Computed values

compound; symmetry; case; theory; phonon thermal conductivity [W m⁻¹ K⁻¹]; monoisotopic lattice thermal conductivity [W m⁻¹ K⁻¹]; κ_L at 100 nm grain size [W m⁻¹ K⁻¹]; phonon thermal diffusivity D_ph [mm²/s]; constant-volume volumetric heat capacity ρc_v [MJ/(m³ K)]; anharmonic linewidth/frequency (heat-capacity-weighted, %)
Y6SeO12; R-3, no. 148; at 600 K; DFT (r2SCAN); 3.1; 3.1; 2.5; 1.0; 2.93; 3.8